According to r2SCAN meta-GGA, LuAlO3 (R-3c) (on the lattice of ScAlO3) has a mean nearest-neighbour distance of 1.911 Å and an avg. NN distance at the Lu site (3 neighbors) of 2.153 Å.
At the PBE+D3(BJ) level, ZrMoPBr (Pmm2) (on the lattice of ZrMoPI) shows a mean nearest-neighbour distance of 2.614 Å and an avg. NN distance at the Br site (4 neighbors) of 2.922 Å.
At the DFT (PBE) level, MgCdSTe (R3m) (+1% biaxial strain in the (11-20) plane, other dimensions held) shows a mean nearest-neighbour distance of 2.642 Å, a shortest bond length from Te to its first coordination sphere of 2.800 Å and a largest Te–ligand distance in the first coordination shell of 2.849 Å.
According to DFT (PBE), Nb2C (P-3m1) (+2.25% shear strain between [11-20] and [0001]) has a mean nearest-neighbour distance of 2.192 Å, a shortest bond length from Nb to its first coordination sphere of 2.192 Å and a largest Nb–ligand distance in the first coordination shell of 2.197 Å.
According to DFT (PBE), Fe7Co3Pd3Ni (P4mm) (+3.6% biaxial strain in the (001) plane, other dimensions held) has a mean nearest-neighbour distance of 2.588 Å, a shortest bond length from Pd to its first coordination sphere of 2.738 Å and a largest Pd–ligand distance in the first coordination shell of 2.826 Å.
According to DFT (PBEsol), a two-dimensional (2D) nanosheet of Mn2GeO2 has a mean nearest-neighbour distance of 1.889 Å, a geometric thickness (center to center of the outermost atoms) of 4.306 Å, a unit-cell edge length a of 3.402 Å and an avg. NN distance at the Mn site (2 neighbors) of 1.759 Å.
At the DFT (PBEsol) level, K2Mg3Ga3 (R3m) (+1.12% shear strain between [11-20] and [1-100]) shows a mean nearest-neighbour distance of 3.056 Å, a shortest bond length from Mg to its first coordination sphere of 3.057 Å and a largest Mg–ligand distance in the first coordination shell of 3.613 Å.
At the r2SCAN meta-GGA level, CaSeO4 (Cmcm) (on the lattice of CaSO4) shows a mean nearest-neighbour distance of 1.739 Å and an avg. NN distance at the Se site (4 neighbors) of 1.634 Å.
At the r2SCAN meta-GGA level, NaNbN2 (R-3m) (+3% biaxial strain in the (0001) plane, other dimensions held) shows a mean nearest-neighbour distance of 2.243 Å, a shortest bond length from Na to its first coordination sphere of 2.550 Å and a largest Na–ligand distance in the first coordination shell of 2.550 Å.
At the DFT (PBEsol) level, MnTe (P63/mmc) (+3.38% shear strain between [0001] and [11-20]) shows a mean nearest-neighbour distance of 2.745 Å, a shortest bond length from Mn to its first coordination sphere of 2.745 Å and a largest Mn–ligand distance in the first coordination shell of 3.120 Å.
According to DFT (PBEsol), Sn5SiGe6 (P3m1) (+3% biaxial strain in the (11-20) plane, other dimensions held) has a mean nearest-neighbour distance of 2.604 Å, a shortest bond length from Si to its first coordination sphere of 2.572 Å and a largest Si–ligand distance in the first coordination shell of 2.652 Å.
According to DFT (PBE), MgSnN2 (P3m1) (+1.6% biaxial strain in the (11-20) plane, other dimensions held) has a mean nearest-neighbour distance of 2.080 Å, a shortest bond length from N to its first coordination sphere of 2.022 Å and a largest N–ligand distance in the first coordination shell of 2.207 Å.
At the DFT (PBEsol) level, Sr4AuInN2 (Amm2) (+3.6% uniaxial strain along [100], other dimensions held) shows a mean nearest-neighbour distance of 2.646 Å, a shortest bond length from In to its first coordination sphere of 2.949 Å and a largest In–ligand distance in the first coordination shell of 2.949 Å.
According to DFT (PBEsol), MoFeNi2P2 (Amm2) (+2% biaxial strain in the (001) plane, other dimensions held) has a mean nearest-neighbour distance of 2.261 Å, a shortest bond length from Fe to its first coordination sphere of 2.274 Å and a largest Fe–ligand distance in the first coordination shell of 2.764 Å.
At the DFT (PBEsol) level, Te2P2O9 (Cc) (+1.5% uniaxial strain along [100], other dimensions held) shows a mean nearest-neighbour distance of 1.641 Å, a shortest bond length from O to its first coordination sphere of 1.553 Å and a largest O–ligand distance in the first coordination shell of 1.923 Å.
At the DFT-LDA level, a two-dimensional (2D) nanosheet of Ge2S2TeSe (-1.6% biaxial strain in its plane) shows a mean nearest-neighbour distance of 2.442 Å, a geometric thickness (center to center of the outermost atoms) of 3.321 Å, a shortest bond length from Ge to its first coordination sphere of 2.338 Å and a largest Ge–ligand distance in the first coordination shell of 2.729 Å.